Relaxed structures from a DFT study of these cases:
- interstitial N in Pt2Al3 (P-3m1)
- interstitial N next to a vacancy of Al in Pt2Al3 (P-3m1)
- N at a vacancy of Pt near Pt on Al's site in Pt2Al3 (P-3m1)
- off-center N on Pt's site in Pt2Al3 (P-3m1)

They can include metastable forms and reference structures, such as a clean host or a free molecule. Learned potentials proposed many of the starting structures, and made any amorphous part.

A periodic cell (Al107NPt72), relaxed in r2SCAN:
180
Lattice="12.6334 7.2939 -5.194 0 -14.5878 -5.194 -12.6334 7.2939 -5.194" pbc="T T T"
Pt 2.093 -1.2 -14.712
Al -4.218 -2.459 -13.753
Al -0.027 -2.394 -13.742
Al 4.202 -2.426 -13.749
Al -2.044 1.251 -13.652
Al 1.981 1.274 -13.691
Al -0.012 4.725 -13.691
Al -2.274 -1.1 -12.252
Al 2.113 -1.208 -12.217
Pt -0.236 2.295 -12.192
N -3.023 0.686 -12.143
Pt -2.105 -6.072 -11.252
Pt 2.096 -6.056 -11.252
Pt 4.211 -2.436 -11.254
Pt -0.044 -2.334 -11.264
Pt -4.149 4.776 -11.264
Pt 4.209 4.861 -11.25
Pt -4.226 -2.436 -11.235
Pt -6.328 1.205 -11.235
Pt 2.185 1.177 -11.207
Pt 6.321 1.215 -11.248
Pt 0.007 4.951 -11.207
Pt 2.107 8.514 -11.248
Al -3.999 0.122 -10.584
Al -0.118 0.163 -10.551
Al -2.023 3.463 -10.551
Al 2.082 3.633 -10.469
Al -8.431 -7.287 -10.365
Al -4.212 -7.29 -10.387
Al -0.001 -7.279 -10.396
Al 4.204 -7.286 -10.388
Al 8.42 -7.295 -10.373
Al -6.329 -3.647 -10.373
Al -2.112 -3.635 -10.408
Al 2.069 -3.608 -10.404
Al 6.312 -3.648 -10.383
Al -8.429 -0.011 -10.373
Al 4.219 -0.005 -10.385
Al 8.428 -0.007 -10.372
Al -4.195 7.242 -10.404
Al 0 7.304 -10.385
Al -2.109 10.937 -10.383
Al 2.102 10.95 -10.372
Pt 8.412 -4.844 -9.554
Pt -2.106 -8.5 -9.524
Pt 2.106 -8.498 -9.523
Pt 6.319 -8.508 -9.52
Pt -8.437 -4.858 -9.52
Pt -4.218 -4.864 -9.52
Pt 4.194 -4.851 -9.526
Pt -0.01 -4.844 -9.527
Pt -10.531 -1.23 -9.52
Pt -6.297 -1.204 -9.534
Pt -2.085 -1.224 -9.52
Pt 2.082 -1.2 -9.515
Pt 6.318 -1.225 -9.519
Pt 10.535 -1.234 -9.518
Pt 0.025 2.446 -9.466
Pt 4.224 2.443 -9.503
Pt -4.208 2.453 -9.52
Pt -2.104 6.05 -9.515
Pt -6.306 6.06 -9.527
Pt 2.123 6.083 -9.503
Pt -4.21 9.705 -9.526
Pt -0.007 9.731 -9.519
Al -4.21 -9.721 -8.558
Al 0 -9.716 -8.551
Al 4.211 -9.725 -8.556
Al -6.322 -6.074 -8.553
Al -2.114 -6.069 -8.554
Al 2.1 -6.066 -8.557
Al 6.289 -6.07 -8.559
Al -8.406 -2.422 -8.557
Al -4.2 -2.403 -8.563
Al 0.015 -2.414 -8.557
Al 4.188 -2.42 -8.557
Al -10.527 1.208 -8.553
Al -6.287 1.211 -8.563
Al -2.105 1.216 -8.604
Al 6.314 1.204 -8.552
Al 10.528 1.205 -8.555
Al -8.418 4.851 -8.554
Al -4.189 4.867 -8.557
Al 4.205 4.859 -8.551
Al 8.418 4.859 -8.559
Al -6.309 8.499 -8.557
Al -2.107 8.484 -8.557
Al 2.094 8.513 -8.552
Al 6.312 8.508 -8.559
Al 8.44 -2.474 -8.548
Al 2.097 1.224 -8.533
Al 0.003 4.851 -8.533
Al 8.438 -5.066 -7.058
Al -6.322 -8.505 -7.028
Al -2.104 -8.5 -7.026
Al 2.1 -8.501 -7.026
Al 6.321 -8.507 -7.022
Al -8.431 -4.877 -7.027
Al -4.211 -4.859 -7.027
Al -0.003 -4.858 -7.027
Al 4.212 -4.866 -7.024
Al -10.545 -1.216 -7.027
Al -6.312 -1.213 -7.036
Al -2.103 -1.192 -7.028
Al 2.104 -1.211 -7.024
Al 6.355 -1.249 -7.023
Al 10.538 -1.213 -7.023
Al -8.418 2.43 -7.027
Al -4.189 2.421 -7.028
Al -0.004 2.429 -7.01
Al 4.218 2.427 -7.017
Al 8.421 2.424 -7.029
Al -6.315 6.073 -7.027
Al -2.103 6.075 -7.024
Al 2.106 6.086 -7.017
Al 6.314 6.077 -7.028
Al -4.213 9.728 -7.024
Al 4.204 9.728 -7.029
Al -0.01 9.775 -7.023
Pt -4.219 -9.712 -6.069
Pt -0.004 -9.705 -6.066
Pt 4.206 -9.728 -6.068
Pt -2.103 -6.08 -6.054
Pt 2.101 -6.079 -6.059
Pt -4.209 -2.431 -6.061
Pt 0 -2.431 -6.055
Pt 4.217 -2.435 -6.058
Pt -6.316 1.217 -6.061
Pt -2.106 1.216 -6.058
Pt 6.332 1.196 -6.058
Pt 10.523 1.218 -6.06
Pt -8.423 4.866 -6.054
Pt -4.211 4.863 -6.055
Pt 4.214 4.864 -6.05
Pt 8.414 4.856 -6.061
Pt -10.512 8.496 -6.066
Pt -6.32 8.506 -6.059
Pt 6.307 8.506 -6.061
Pt 10.496 8.491 -6.06
Pt 2.116 1.212 -6.035
Pt 0.002 4.873 -6.035
Al -2.122 -10.941 -5.226
Al 2.108 -10.94 -5.206
Al 0.001 -7.305 -5.171
Al 6.324 -3.658 -5.214
Al -6.318 -3.647 -5.199
Al -2.106 -3.649 -5.19
Al 2.109 -3.649 -5.193
Al -8.423 -0.001 -5.199
Al -4.211 0 -5.194
Al 0.002 -0.001 -5.191
Al 4.224 -0.008 -5.202
Al -6.319 3.648 -5.19
Al -2.105 3.649 -5.191
Al 2.109 3.649 -5.189
Al 6.32 3.637 -5.194
Pt 0.003 -12.155 -4.476
Pt 10.539 6.06 -4.36
Pt -4.212 -4.865 -4.332
Pt 0.001 -4.866 -4.329
Pt 4.206 -4.868 -4.326
Pt -6.317 -1.216 -4.332
Pt -2.106 -1.221 -4.332
Pt 2.113 -1.221 -4.33
Pt -8.425 2.431 -4.332
Pt -4.216 2.434 -4.332
Pt 0 2.431 -4.327
Pt 4.221 2.426 -4.329
Pt -6.319 6.081 -4.329
Al 0.004 -2.433 -3.364
Al -2.115 1.21 -3.362
Al 2.114 1.211 -3.357
Al 0.001 -4.869 -1.834
Al -2.113 -1.223 -1.84
Al 2.115 -1.219 -1.832
Al -4.221 2.428 -1.84
Al -0.009 2.426 -1.848
Al 4.215 2.422 -1.832
Pt 0.007 -2.445 -0.875
Al -0.008 -0.014 -0.032

A periodic cell (Al108NPt71), relaxed in r2SCAN:
180
Lattice="12.6334 7.2939 -5.194 0 -14.5878 -5.194 -12.6334 7.2939 -5.194" pbc="T T T"
Pt 2.053 -1.138 -14.696
Al -4.204 -2.417 -13.754
Al 4.177 -2.407 -13.753
Al -2.269 1.121 -13.77
N 0.737 2.857 -13.832
Al 0.007 -2.419 -13.75
Al 2.023 1.369 -13.722
Al 0.092 4.714 -13.722
Al -2.094 -1.242 -12.218
Al 2.102 -1.181 -12.218
Al 0.084 2.48 -12.14
Pt -6.316 -6.07 -11.251
Pt -2.11 -6.073 -11.253
Pt -4.218 -2.427 -11.253
Pt 4.212 -2.427 -11.255
Pt -6.317 1.207 -11.253
Pt -2.046 1.25 -11.331
Pt -2.101 8.508 -11.255
Pt 2.104 -6.074 -11.249
Pt 10.537 -6.073 -11.214
Pt 0.005 -2.429 -11.248
Pt 2.134 1.194 -11.205
Pt -4.207 4.866 -11.248
Pt -0.004 4.898 -11.205
Al -8.424 -7.288 -10.366
Al -4.218 -7.288 -10.385
Al 4.207 -7.296 -10.381
Al -6.333 -3.645 -10.384
Al -2.109 -3.643 -10.386
Al 2.109 -3.647 -10.385
Al 6.316 -3.649 -10.384
Al -8.429 -0.015 -10.384
Al -4.192 0.011 -10.409
Al 0.012 0.001 -10.381
Al 4.229 -0.007 -10.37
Al 8.451 -0.025 -10.37
Al -6.315 3.642 -10.386
Al -2.099 3.657 -10.381
Al 2.119 3.654 -10.353
Al -4.21 7.297 -10.385
Al 0.003 7.313 -10.37
Al -2.107 10.942 -10.384
Al 2.099 10.978 -10.37
Al -10.812 -3.811 -10.139
Pt -8.465 -4.851 -9.541
Pt -4.213 -4.855 -9.52
Pt -0.004 -4.861 -9.521
Pt 4.217 -4.867 -9.526
Pt 8.436 -4.848 -9.528
Pt 10.569 -1.3 -9.502
Pt -6.306 -1.21 -9.518
Pt -2.101 -1.197 -9.538
Pt 2.111 -1.229 -9.514
Pt 6.328 -1.217 -9.525
Pt -8.416 2.426 -9.52
Pt -4.193 2.426 -9.538
Pt 0.005 2.434 -9.502
Pt 4.223 2.434 -9.515
Pt -6.317 6.074 -9.521
Pt -2.114 6.09 -9.514
Pt 2.114 6.087 -9.515
Pt 0.004 9.736 -9.525
Pt -2.087 13.377 -9.528
Al -4.214 -9.725 -8.559
Al -0.005 -9.737 -8.56
Al 4.204 -9.73 -8.551
Al -6.336 -6.064 -8.562
Al -2.108 -6.073 -8.557
Al 2.105 -6.084 -8.553
Al 6.332 -6.079 -8.56
Al -8.433 -2.438 -8.565
Al -4.209 -2.427 -8.557
Al 0.003 -2.433 -8.554
Al 4.218 -2.438 -8.554
Al 8.436 -2.431 -8.556
Al -10.525 1.192 -8.562
Al -6.312 1.215 -8.557
Al -2.098 1.22 -8.566
Al 6.325 1.212 -8.553
Al 10.532 1.174 -8.559
Al -8.419 4.857 -8.557
Al -4.212 4.866 -8.554
Al 4.215 4.865 -8.554
Al 8.417 4.854 -8.564
Al -6.322 8.512 -8.553
Al -2.108 8.519 -8.554
Al 2.107 8.519 -8.553
Al 6.306 8.509 -8.564
Al 2.112 1.209 -8.54
Al -0.003 4.871 -8.54
Al -6.32 -8.505 -7.033
Al -2.12 -8.489 -7.033
Al 2.109 -8.53 -7.026
Al 6.291 -8.524 -7.022
Al -8.42 -4.872 -7.028
Al -4.213 -4.868 -7.026
Al 0.006 -4.87 -7.026
Al 4.216 -4.871 -7.028
Al 8.406 -4.839 -7.024
Al -10.535 -1.209 -7.028
Al -6.319 -1.217 -7.027
Al -2.104 -1.212 -7.033
Al 2.106 -1.224 -7.023
Al 6.322 -1.219 -7.027
Al 10.556 -1.236 -7.024
Al -8.428 2.432 -7.026
Al -4.207 2.43 -7.033
Al -0.002 2.43 -7.008
Al 4.216 2.431 -7.022
Al 8.431 2.42 -7.031
Al -6.32 6.088 -7.026
Al -2.113 6.083 -7.023
Al 2.108 6.083 -7.022
Al 6.31 6.075 -7.032
Al -4.216 9.734 -7.028
Al 0 9.732 -7.027
Al 4.206 9.738 -7.031
Pt -4.218 -9.731 -6.065
Pt -0.008 -9.691 -6.076
Pt 4.197 -9.734 -6.058
Pt -6.31 -6.081 -6.06
Pt -2.102 -6.088 -6.054
Pt 2.113 -6.082 -6.057
Pt -8.427 -2.434 -6.063
Pt -4.206 -2.434 -6.06
Pt -0.004 -2.438 -6.059
Pt 4.213 -2.438 -6.059
Pt -10.527 1.223 -6.06
Pt -6.317 1.222 -6.06
Pt -2.108 1.214 -6.06
Pt 2.107 1.212 -6.052
Pt 6.32 1.212 -6.055
Pt -8.429 4.87 -6.054
Pt -4.219 4.862 -6.059
Pt -0.002 4.865 -6.052
Pt 4.213 4.863 -6.056
Pt 8.414 4.855 -6.067
Pt -10.502 8.486 -6.076
Pt 6.307 8.506 -6.067
Al -2.076 -10.957 -5.373
Al 0.004 -7.298 -5.172
Al -2.106 -3.652 -5.186
Al 2.107 -3.656 -5.191
Al -6.313 -3.649 -5.198
Al -8.423 0.004 -5.198
Al -4.212 -0.001 -5.197
Al -0.002 -0.002 -5.189
Al 4.213 -0.004 -5.198
Al -6.321 3.649 -5.186
Al -2.108 3.647 -5.189
Al 2.102 3.645 -5.193
Al 6.313 3.645 -5.187
Al -0.003 7.298 -5.198
Al 8.406 7.284 -5.247
Pt 2.094 -8.553 -4.347
Pt -4.206 -4.876 -4.332
Pt -0.002 -4.869 -4.335
Pt -6.319 -1.217 -4.336
Pt -2.107 -1.216 -4.333
Pt 2.106 -1.224 -4.336
Pt -8.432 2.442 -4.332
Pt -4.212 2.43 -4.333
Pt -0.005 2.428 -4.313
Pt 4.21 2.429 -4.334
Pt 8.422 2.438 -4.332
Pt -6.324 6.08 -4.335
Pt -2.113 6.083 -4.336
Pt 2.103 6.078 -4.334
Pt 6.315 6.078 -4.33
Al -0.001 -2.434 -3.365
Al 2.093 1.218 -3.366
Al -2.094 1.222 -3.346
Al 0.002 -4.868 -1.839
Al -2.124 -1.225 -1.842
Al 2.116 -1.239 -1.839
Al -4.229 2.42 -1.842
Al 0.029 2.448 -1.774
Al 4.195 2.444 -1.832
Pt -0.008 -2.434 -0.871
Al 0.001 0.034 -0.179

A periodic cell (Al108NPt71), relaxed in r2SCAN:
180
Lattice="12.6334 7.2939 -5.194 0 -14.5878 -5.194 -12.6334 7.2939 -5.194" pbc="T T T"
Pt -2.045 -1.144 -14.711
Pt 2.045 -1.144 -14.711
Al -4.169 -2.405 -13.755
Al 4.169 -2.405 -13.755
Al -1.747 1.423 -13.799
Al 1.747 1.423 -13.799
Al 0 4.448 -13.799
Al 0 -2.407 -13.746
N 0 2.431 -13.747
Al -2.098 -1.155 -12.232
Al 2.098 -1.155 -12.232
Al 0 2.431 -11.922
Pt -2.11 -6.07 -11.252
Pt 2.11 -6.07 -11.252
Pt -4.212 -2.426 -11.256
Pt 4.212 -2.426 -11.256
Pt -6.323 -6.073 -11.249
Pt 6.323 -6.073 -11.249
Pt 0 -2.424 -11.247
Pt -2.113 1.212 -11.23
Pt 2.113 1.212 -11.23
Pt -4.204 4.859 -11.247
Pt 0 4.871 -11.23
Pt 4.204 4.859 -11.247
Al -4.218 -7.288 -10.378
Al 0 -7.284 -10.393
Al 4.218 -7.288 -10.378
Al -6.346 -3.657 -10.369
Al 6.346 -3.657 -10.369
Al -2.108 -3.64 -10.397
Al 2.108 -3.64 -10.397
Al -8.445 -0.02 -10.369
Al -4.222 -0.006 -10.372
Al 4.222 -0.006 -10.372
Al 8.445 -0.02 -10.369
Al 0 7.306 -10.372
Al -2.1 10.971 -10.369
Al 2.1 10.971 -10.369
Al -8.438 -7.285 -10.346
Al 8.438 -7.285 -10.346
Al 0 -0.008 -10.34
Al -2.113 3.651 -10.34
Al 2.113 3.651 -10.34
Pt -4.223 -4.857 -9.524
Pt 0 -4.859 -9.522
Pt 4.223 -4.857 -9.524
Pt -8.515 -4.846 -9.517
Pt 8.515 -4.846 -9.517
Pt -10.56 -1.304 -9.517
Pt 10.56 -1.304 -9.517
Pt -6.33 -1.223 -9.527
Pt -2.11 -1.219 -9.518
Pt 2.11 -1.219 -9.518
Pt 6.33 -1.223 -9.527
Pt -8.424 2.419 -9.524
Pt -4.216 2.429 -9.518
Pt 4.216 2.429 -9.518
Pt 8.424 2.419 -9.524
Pt -6.314 6.077 -9.522
Pt -2.106 6.083 -9.518
Pt 2.106 6.083 -9.518
Pt 6.314 6.077 -9.522
Pt -4.201 9.733 -9.524
Pt 0 9.74 -9.527
Pt 4.201 9.733 -9.524
Pt 0 2.431 -9.423
Al -4.218 -9.721 -8.566
Al 0 -9.73 -8.556
Al 4.218 -9.721 -8.566
Al -6.36 -6.055 -8.561
Al -2.11 -6.067 -8.56
Al 2.11 -6.067 -8.56
Al 6.36 -6.055 -8.561
Al -8.444 -2.444 -8.552
Al -4.219 -2.435 -8.555
Al 0 -2.439 -8.552
Al 4.219 -2.435 -8.555
Al 8.444 -2.444 -8.552
Al -10.53 1.166 -8.561
Al -6.324 1.211 -8.555
Al 6.324 1.211 -8.555
Al 10.53 1.166 -8.561
Al -8.415 4.853 -8.56
Al -4.218 4.867 -8.552
Al 4.218 4.867 -8.552
Al 8.415 4.853 -8.56
Al -6.305 8.508 -8.56
Al -2.105 8.518 -8.555
Al 2.105 8.518 -8.555
Al 6.305 8.508 -8.56
Al -2.117 1.209 -8.533
Al 2.117 1.209 -8.533
Al 0 4.876 -8.533
Al -6.328 -8.503 -7.04
Al -2.109 -8.477 -7.039
Al 2.109 -8.477 -7.039
Al 6.328 -8.503 -7.04
Al -8.479 -4.886 -7.038
Al -4.222 -4.873 -7.028
Al 0 -4.874 -7.025
Al 4.222 -4.873 -7.028
Al 8.479 -4.886 -7.038
Al -10.576 -1.253 -7.038
Al 10.576 -1.253 -7.038
Al -6.327 -1.222 -7.028
Al -2.108 -1.224 -7.023
Al 2.108 -1.224 -7.023
Al 6.327 -1.222 -7.028
Al -8.437 2.427 -7.028
Al -4.22 2.433 -7.023
Al 0 2.431 -6.964
Al 4.22 2.433 -7.023
Al 8.437 2.427 -7.028
Al -6.327 6.084 -7.025
Al -2.112 6.085 -7.023
Al 2.112 6.085 -7.023
Al 6.327 6.084 -7.025
Al -4.215 9.74 -7.028
Al 0 9.737 -7.028
Al 4.215 9.74 -7.028
Pt -4.227 -9.716 -6.081
Pt 0 -9.71 -6.062
Pt 4.227 -9.716 -6.081
Pt -6.321 -6.082 -6.062
Pt -2.107 -6.086 -6.055
Pt 2.107 -6.086 -6.055
Pt 6.321 -6.082 -6.062
Pt -4.216 -2.44 -6.058
Pt 0 -2.441 -6.058
Pt 4.216 -2.44 -6.058
Pt -10.533 1.214 -6.062
Pt -6.326 1.216 -6.058
Pt 6.326 1.216 -6.058
Pt 10.533 1.214 -6.062
Pt -8.43 4.865 -6.055
Pt -4.22 4.867 -6.058
Pt 4.22 4.867 -6.058
Pt 8.43 4.865 -6.055
Pt -10.515 8.502 -6.062
Pt 10.515 8.502 -6.062
Pt -2.115 1.21 -6.042
Pt 2.115 1.21 -6.042
Pt 0 4.874 -6.042
Al -2.1 -10.944 -5.453
Al 2.1 -10.944 -5.453
Al 0 -7.313 -5.152
Al -6.322 -3.653 -5.203
Al -2.107 -3.655 -5.184
Al 2.107 -3.655 -5.184
Al 6.322 -3.653 -5.203
Al -8.43 -0.001 -5.203
Al -4.22 -0.005 -5.199
Al 0 -0.005 -5.185
Al 4.22 -0.005 -5.199
Al 8.43 -0.001 -5.203
Al -6.325 3.65 -5.184
Al -2.11 3.649 -5.185
Al 2.11 3.649 -5.185
Al 6.325 3.65 -5.184
Pt 0 -4.88 -4.341
Pt -2.11 -1.224 -4.337
Pt 2.11 -1.224 -4.337
Pt -4.221 2.431 -4.337
Pt 0 2.431 -4.308
Pt 4.221 2.431 -4.337
Pt -6.331 6.087 -4.341
Pt -2.111 6.087 -4.337
Pt 2.111 6.087 -4.337
Pt 6.331 6.087 -4.341
Al 0 -2.439 -3.372
Al -2.102 1.218 -3.362
Al 2.102 1.218 -3.362
Al 0 -4.876 -1.846
Al -2.132 -1.235 -1.845
Al 2.132 -1.235 -1.845
Al -4.241 2.418 -1.845
Al 0 2.431 -1.777
Al 4.241 2.418 -1.845
Pt 0 -2.449 -0.887
Al 0 0.006 -0.259

A periodic cell (Al107NPt72), relaxed in r2SCAN:
180
Lattice="12.6334 7.2939 -5.194 0 -14.5878 -5.194 -12.6334 7.2939 -5.194" pbc="T T T"
Pt -2.072 -1.217 -14.709
Al 2.02 1.191 -13.86
Al -4.165 -2.406 -13.759
Al 0.015 -2.41 -13.751
Al -2.075 1.195 -13.762
Al 0.01 4.836 -13.755
Al 4.197 -2.458 -13.735
Al -2.088 -1.21 -12.219
Al 2.114 -1.216 -12.219
Al 0.003 2.431 -12.224
Pt 6.316 -6.076 -11.251
Pt 10.468 -6.019 -11.257
Pt -4.206 -2.433 -11.255
Pt 2.093 1.206 -11.28
Pt -2.104 8.493 -11.251
Pt -2.118 -6.082 -11.245
Pt 2.107 -6.083 -11.243
Pt -8.432 -2.445 -11.235
Pt 0.002 -2.438 -11.242
Pt 4.22 -2.441 -11.232
Pt 8.411 -2.419 -11.248
Pt -2.11 1.212 -11.247
Pt 6.319 1.217 -11.246
Pt -4.214 4.86 -11.249
Pt -0.001 4.864 -11.242
Pt 4.215 4.855 -11.249
Pt -0.014 12.033 -11.243
Al -0.003 -7.298 -10.379
Al 4.217 -7.296 -10.379
Al -2.108 -3.651 -10.395
Al 2.106 -3.651 -10.382
Al 6.323 -3.65 -10.38
Al -6.322 -3.645 -10.402
Al -4.213 -0.003 -10.391
Al 0 -0.004 -10.385
Al 4.206 -0.001 -10.394
Al -2.109 3.645 -10.384
Al 2.104 3.637 -10.39
Al -4.211 7.295 -10.384
Al 0.002 7.286 -10.384
Al -2.11 10.927 -10.379
Al 2.117 10.907 -10.365
Al -8.447 -7.285 -10.185
Pt -6.317 -8.513 -9.514
Pt 6.338 -8.499 -9.522
Pt -8.398 -4.86 -9.504
Pt -4.223 -4.861 -9.528
Pt -0.004 -4.865 -9.518
Pt 4.212 -4.863 -9.514
Pt 8.417 -4.85 -9.512
Pt 12.59 -4.811 -9.503
Pt -10.524 -1.249 -9.528
Pt -6.315 -1.212 -9.523
Pt -2.104 -1.221 -9.518
Pt 2.105 -1.22 -9.518
Pt 6.315 -1.214 -9.516
Pt -4.218 2.431 -9.521
Pt -0.004 2.428 -9.528
Pt 4.214 2.43 -9.533
Pt -2.111 6.074 -9.519
Pt 2.109 6.071 -9.521
Pt -4.207 9.731 -9.519
Pt 0.001 9.693 -9.505
Pt 4.215 9.708 -9.518
Pt 2.15 13.324 -9.497
Al 4.231 -9.716 -8.557
Al -2.112 -6.087 -8.555
Al 2.107 -6.088 -8.553
Al 6.325 -6.072 -8.551
Al -8.437 -2.448 -8.556
Al -4.214 -2.425 -8.554
Al 8.423 -2.43 -8.551
Al -10.522 1.174 -8.563
Al -6.327 1.215 -8.553
Al -2.114 1.213 -8.557
Al 2.107 1.215 -8.576
Al 6.329 1.216 -8.559
Al 10.534 1.213 -8.556
Al -4.221 4.868 -8.552
Al -0.001 4.861 -8.554
Al 4.22 4.868 -8.56
Al -6.338 8.522 -8.56
Al 6.326 8.512 -8.553
Al -0.008 -9.761 -8.545
Al -4.209 -9.719 -8.55
Al -6.293 -6.076 -8.546
Al 0.004 -2.432 -8.546
Al 4.207 -2.428 -8.541
Al -8.433 4.879 -8.547
Al 8.455 4.879 -8.549
Al -2.109 8.507 -8.547
Al 2.102 8.498 -8.548
Al -6.328 -8.509 -7.022
Al -2.081 -8.522 -7.023
Al 2.106 -8.527 -7.021
Al 6.314 -8.515 -7.023
Al -8.46 -4.887 -7.032
Al -4.203 -4.86 -7.024
Al 0.002 -4.864 -7.025
Al 4.209 -4.862 -7.02
Al 8.429 -4.867 -7.027
Al -10.53 -1.24 -7.034
Al -6.318 -1.219 -7.028
Al -2.102 -1.212 -7.02
Al 2.105 -1.204 -7.011
Al 6.32 -1.208 -7.023
Al 10.535 -1.228 -7.03
Al -4.221 2.434 -7.028
Al -0.007 2.429 -7.035
Al 4.224 2.434 -7.046
Al 8.44 2.439 -7.029
Al -8.431 2.454 -7.023
Al -6.335 6.09 -7.028
Al -2.115 6.08 -7.024
Al 2.112 6.079 -7.025
Al 6.334 6.087 -7.03
Al -4.243 9.716 -7.024
Al -0.002 9.724 -7.021
Al 4.211 9.719 -7.018
Pt 0.031 -9.759 -6.061
Pt -2.1 -6.079 -6.064
Pt 2.107 -6.075 -6.064
Pt 6.313 -6.075 -6.055
Pt -4.197 -2.429 -6.056
Pt -10.52 1.192 -6.061
Pt -6.324 1.219 -6.057
Pt -2.116 1.215 -6.063
Pt 2.108 1.225 -6.08
Pt 6.34 1.221 -6.071
Pt -8.434 4.9 -6.073
Pt -4.225 4.873 -6.058
Pt -0.003 4.865 -6.058
Pt 4.228 4.876 -6.068
Pt 8.442 4.877 -6.069
Pt -6.405 8.507 -6.078
Pt 0.016 -2.42 -6.04
Pt 4.196 -2.417 -6.038
Al 2.121 -11.241 -5.457
Al -2.112 -10.914 -5.216
Al -4.21 -7.288 -5.199
Al 0.011 -7.328 -5.207
Al 4.205 -7.303 -5.195
Al -6.309 -3.645 -5.193
Al -2.094 -3.646 -5.191
Al 2.106 -3.629 -5.174
Al 6.309 -3.646 -5.189
Al -8.417 -0.013 -5.203
Al -4.207 0.005 -5.19
Al -0.001 0.01 -5.182
Al 4.219 0.014 -5.199
Al -6.341 3.659 -5.213
Al -2.121 3.656 -5.208
Al 2.111 3.66 -5.23
Al 6.355 3.671 -5.212
Al -4.245 7.307 -5.216
Al 8.45 7.307 -5.203
Pt -0.03 2.433 -4.355
Pt 4.265 2.456 -4.392
Pt -2.105 -8.499 -4.332
Pt -4.202 -4.857 -4.33
Pt 0.009 -4.889 -4.343
Pt 4.201 -4.864 -4.328
Pt -6.305 -1.215 -4.332
Pt -2.09 -1.204 -4.311
Pt 6.314 -1.21 -4.334
Pt -4.226 2.445 -4.341
Pt -2.112 6.077 -4.329
Pt 2.108 6.067 -4.327
Pt 2.105 -1.146 -4.246
Al -0.011 -2.477 -3.36
Al -2.104 1.257 -3.355
Al 2.14 1.326 -3.448
Al 4.093 2.461 -1.866
Al 0.008 -4.898 -1.837
Al 2 -1.263 -1.765
Al -2.001 -1.145 -1.799
N 2.189 2.122 -1.775
Al 0.222 2.304 -1.814
Al -4.216 2.439 -1.836
Pt 0.24 0.113 -0.444
